Simulation summary

r2SCAN gives tetragonal Li5LaF8 (space group I-4m2) a volume of 11 Å³ per atom.
LDA predicts that trigonal ordered Mg0.25Zn0.75Se0.5Te0.5 (space group P3m1) (-3.6% isotropic strain within the (0001) plane) has a volume of 24 Å³ per atom.
PET-OMat-S (machine-learned potential) gives tetragonal Ga2ZnMgSr (space group I-4m2) (P = 3 GPa) a volume of 21 Å³ per atom.
PET-MAD-S 1.6 (machine-learned potential) gives tetragonal ordered In2SnTe0.5S0.5 (space group I-4) a lowest optical phonon at the zone centre (negative if imaginary) of 39.24 cm⁻¹.
BEEF-vdW gives tetragonal ordered Sr0.25Ca0.75S (space group P4/mmm) (ε_[110] = -1.5%, uniaxial) an energy relative to the unstrained cell of 2.082 meV/atom and a uniaxial stress, positive in tension of -1.749 GPa.
HSE06 predicts that AgBO2 (space group C2/m) has an electron effective mass of 0.69 electron masses.
B3PW91 predicts that triclinic Ga2ZnSTeSe2 (space group P1) (remark: doubtful: it includes the strain energy of another functional's geometry) has an energy of mixing from ZnGa2SSe3 and ZnGa2STe3 in the P1 structure of 7.166 meV/atom.
OFR2 gives Zr4AgCu (space group P4/mmm) a density of states within about 0.2 eV of the Fermi level of 0.640 states/eV per atom.
GW (G0W0@HSE06) predicts that monoclinic AlBN2 (space group Pc) (ε_[001] = +1%, uniaxial) has a calculated band gap of 4.4 eV.
PBE0 gives wurtzite BeO (space group P63mc) (+1.5% biaxial strain in the (11-20) plane, other dimensions held) a calculated smallest direct gap of 9.933 eV. Measurements on unstrained BeO (wurtzite, P63mc) find a band gap of 10.59 eV.
PET-MAD-S 1.6 (machine-learned potential) gives tetragonal ZnCs2F4 (space group I4/mmm) a bulk modulus of 36 GPa.
HSE06 predicts that trigonal PdCo4Fe (space group P3m1) has a calculated band gap of 0.0 eV.